{"compound": "Cs2CdSnBr5Cl", "space_group": "Amm2", "method": "DFT-PBE", "remark": "doubtful: it includes the strain energy of another functional's geometry", "E_f [eV/atom]": -1.35}